First-principles data

We ran HSE on Cs₂CuMnCl₆ in #139 and found that its calculated least direct gap is 1.71 eV.

We ran r²SCAN on MgPd₈ in #139 and found that its bulk modulus is 168 GPa.

When (NH₄)₂(HSO₄)(H₂PO₄) in #4 is calculated with r2SCAN+rVV10, the volume is 8.8 Å³/atom.

We ran a fit to the RPA's screening (on r2SCAN's bands) on Al₂SiS in #122 and found that its inverse range of the screening is 1.18 Å⁻¹.

We ran r²SCAN on Mn3CoSi4 in R3 and found that its formation energy is -0.34 eV/atom.

When hexagonal CsMgCl₃ is calculated with r2SCAN+U, the magnetic moment is 0.00 μB/atom.

When Hg₃TeS₂ in #9 is calculated with r2SCAN+rVV10, the magnetic moment is 0.00 μB/atom.

When filled skutterudite SrFe₄Sb₁₂ is calculated with r²SCAN, the density is 7.49 g/cm³, the energy above competing phases is 45 meV/atom, the cohesive energy is 3.09 eV/atom and the states at Fermi level is 0.27 per eV per atom.

When SiSe2 (Ibam) is measured, the density is 3.65 g/cm³. When orthorhombic SiSe₂ is calculated with rev-vdW-DF2, the density is 3.71 g/cm³ and the energy above competing phases is 18 meV/atom.

When YFe2Al in P63/mmc is calculated with r²SCAN, the volume is 16.6 Å³/atom.

When Cu₃Ag in #129 is calculated with the RPA on formation and cohesion (on r2SCAN's orbitals), the cohesive energy by the RPA is 3.09 eV per atom and the formation energy by the RPA is 0.034 eV per atom.

When the (30-1) surface of Zn2Sn2AsP3 in C2 is calculated with r²SCAN, the surface energy is 0.82 J/m2.

When YFeCo₃B in #191 is calculated with r²SCAN, the formation energy is -0.25 eV/atom.

When the (100) surface of rocksalt SrS is calculated with r2SCAN+rVV10, the surface energy is 0.57 J/m2.

We ran r²SCAN on the (101) surface of Fe₈Ir in #139 and found that its work function is 4.10 eV.

When KV₃O₇ in #12 is calculated with r2SCAN+U, the density is 3.54 g/cm³ and the energy above competing phases is 5 meV/atom.